First-principles data

Q: What does PBEsol give for LaLi2ScTe4 (P2/m) (remark: doubtful)?
A: The conduction-band effective mass is 0.43 m_0.

Q: What does r2SCAN give for RbCdInBr6 (P312)?
A: The conduction-band effective mass is 0.59 m_0.

Task: estimate the MN15-L result for Pb3S2Se2Zn (R3m).
Answer: calculated bandgap 0.33 eV

Task: estimate the HSE06 result for monoclinic O3Y2 (C2/m) (+2.25% axial strain in the [100] direction).
Answer: calculated Eg^dir 5.823 eV, E(ε) − E(0) 2.934 meV atom⁻¹ and tension-positive uniaxial stress 3.070 GPa
Experimentally, unstrained O3Y2 (Ia-3) has a band gap of 5.6 eV (approximate value).

Task: estimate the PET-OMat-S (machine-learned potential) result for PtRhVW (Pmmm).
Answer: K0 260 GPa

Q: What does BEEF-vdW give for PdPt3 (Pm-3m) (at the lattice parameters of Pt3Ag) (remark: doubtful)?
A: The Fermi velocity averaged over the Fermi surface is 2.536 10⁵ m/s.

Q: What does PBEsol give for Ag2InPt (I-4m2) (remark: doubtful: it relaxed to a cell whose proportions differ from the given one's by over 8%)?
A: The K0 is 143 GPa.

Task: estimate the OFR2 result for MgZrRu4 (F-43m).
Answer: V/N 15.8 Å³ per atom

Task: estimate the HSE06 result for ordered In0.75Ga0.25Te0.25S0.75 (Pm) (under biaxial strain of +0.5% in the (001) plane).
Answer: calculated Eg^dir 2.058 eV

Q: What does LDA give for MgSbAs (Pna21) (remark: doubtful)?
A: The orientationally averaged electronic relative permittivity εr,∞ is 11.14 and the direction-averaged n(0) is 3.337.

Q: What does PBEsol give for C11b Cr2Al (I4/mmm) (-1% uniaxial strain along [100])?
A: The lowest optical-branch frequency at the BZ center (negative for an imaginary mode) is 218.3 cm⁻¹.

Task: estimate the vdW-DF3-opt2 result for C6Nb2Ta3Ti (P3m1).
Answer: density of electronic states g(E) within roughly 0.4 eV on either side of the Fermi level 0.329 states/eV per atom